Simulation summary

Pd3NiO4 (space group Fmmm) by GGA-PBEsol -> longitudinal wave speed cL in a polycrystal 5.540 km/s, polycrystalline transverse sound velocity 2.255 km/s, Debye temperature ΘD from the average sound velocity 335.7 K